Task: estimate the r2SCAN+rVV10 result for Pt(001) bonded to Sr-terminated SrHfO3(010).
Answer: interfacial spacing d 2.38 Å

Q: What does r2SCAN+rVV10 give for Fm-3m SrO(100) on F-43m BeSe(100)?
A: The work of separation per unit area is 1.74 J/m², the shortest nearest-neighbour distance across the interface is 1.53 Å and the interface dipole potential is -3.20 eV.

Q: What does r2SCAN+rVV10 with HSE06 band edges give for BiOCl(001) grown on GaAs(100), fit 2?
A: The valence band discontinuity ΔE_v (positive if higher in the film) is -3.42 eV and the conduction band discontinuity ΔE_c (positive if higher in the film) is -1.36 eV.

Q: What does r2SCAN+rVV10 give for tetragonal ZrO2(001) grown on GaAs(100)?
A: The work of separation per unit area is 0.484 J/m², the shortest nearest-neighbour distance across the interface is 1.97 Å and the interface dipole potential is -0.478 eV.

Task: estimate the r2SCAN+rVV10 with HSE06 band edges result for CaF2(111) grown on ZrSiO4(100).
Answer: valence band discontinuity ΔE_v (positive if higher in the film) -1.35 eV and conduction band discontinuity ΔE_c (positive if higher in the film) 1.65 eV

Q: What does r²SCAN give for the a-HfO2–Pt3Tl interface (remark: a learned potential made the glass; this method failed a lab check: effective work function on HfO₂)?
A: The effective metal work function is 4.63 eV.

Task: estimate the r2SCAN+rVV10 result for bilayer HfS2.
Answer: normal stiffness 59.6 GPa/nm, tangential stiffness 16.2 GPa/nm and spacing between the closest atomic planes of the two layers 3.02 Å

Task: estimate the r2SCAN+rVV10 with HSE06 band edges result for LiBr(110) grown on CuGaSe2(110).
Answer: valence band discontinuity ΔE_v (positive if higher in the film) -2.53 eV and conduction band discontinuity ΔE_c (positive if higher in the film) 2.24 eV

Task: estimate the r2SCAN+rVV10 result for Pt(110) grown on BP(110) (remark: this method failed a lab check: work of separation).
Answer: work of separation per unit area 3.52 J/m²

Task: estimate the r2SCAN+rVV10 result for Ca(100) grown on FeNi(001).
Answer: work of separation per unit area 2.15 J/m², shortest nearest-neighbour distance across the interface 2.59 Å and junction contact potential -1.67 eV

Task: estimate the r2SCAN+rVV10 with HSE06 band edges result for ML WSe2 in contact with ZrC(100) (remark: this method failed a lab check: a barrier's change between two contacts, against spectra).
Answer: n-type SBH 0.568 eV and p-type SBH 1.18 eV

Q: What does r2SCAN+rVV10 with HSE06 band edges give for Fm-3m Pt(111) on R-3 ZnPdF6(01-12) (remark: this method failed a lab check: a barrier's change between two metals on one substrate)?
A: The n-type SBH is 0.652 eV and the p-type SBH is 3.25 eV.

Q: What does r2SCAN+rVV10 with HSE06 band edges give for Mg2PN3(100) grown on PbS(110)?
A: The valence band discontinuity ΔE_v (positive if higher in the film) is -0.419 eV and the conduction band discontinuity ΔE_c (positive if higher in the film) is 4.29 eV.

Q: What does r2SCAN+rVV10 give for Ca3BiN(110) grown on AlAs(110)?
A: The work of separation per unit area is 0.635 J/m², the shortest nearest-neighbour distance across the interface is 2.89 Å and the interface dipole potential is -1.94 eV.

Task: estimate the r2SCAN+rVV10 result for Immm V3B4(110) on P42/mnm ZnSb2O6(100) (remark: this method failed a lab check: work of separation).
Answer: work of separation per unit area 3.24 J/m²

Task: estimate the r²SCAN result for Ta2N3F in P-1.
Answer: V/N 11.4 Å³/atom

Task: estimate the r2SCAN+rVV10 result for Hg4InGa7O16 in R-3m.
Answer: G-modulus 49 GPa and Young modulus 136 GPa

Q: What does r2SCAN+rVV10 give for K(111) grown on Bi2Ru2O7(111)?
A: The work of separation per unit area is 1.88 J/m², the shortest nearest-neighbour distance across the interface is 2.50 Å and the junction contact potential is -2.44 eV.

Q: What does r2SCAN+rVV10 with HSE06 band edges give for TlBr(100) grown on CaCd2Sb2(0001)?
A: The valence band discontinuity ΔE_v (positive if higher in the film) is -1.64 eV and the conduction band discontinuity ΔE_c (positive if higher in the film) is -0.368 eV.

Task: estimate the r²SCAN result for Ti5SnN in C2/m, no. 12.
Answer: bulk modulus B_0 136 GPa

Q: What does r2SCAN+rVV10 with HSE06 band edges give for P63mc BeO(10-10) on P6322 BaAl2O4(10-10), fit 2?
A: The valence band discontinuity ΔE_v (positive if higher in the film) is -0.264 eV and the conduction band discontinuity ΔE_c (positive if higher in the film) is 3.70 eV.

Q: What does r²SCAN give for Ni3ZnAl6 in P-3m1, no. 164?
A: The mass of Al taken up in step 1 relative to initial sample mass is 20.1 %.

Task: estimate the r2SCAN+rVV10 result for ML SnS in contact with PdBi2.
Answer: unrelaxed work of separation W_sep 0.422 J/m², height of the monolayer above the substrate surface 3.33 Å, contact work function 3.84 eV and sheet-induced vacuum level shift 0.0611 eV

Task: estimate the r2SCAN+rVV10 result for Au(111) grown on BeSe(110).
Answer: shortest nearest-neighbour distance across the interface 2.34 Å and interface dipole potential 0.228 eV